Compound  Symmetry  Method  Volume [Å³/atom]
Zn7Ge(SH)8Cl8  P1  r²SCAN  21.1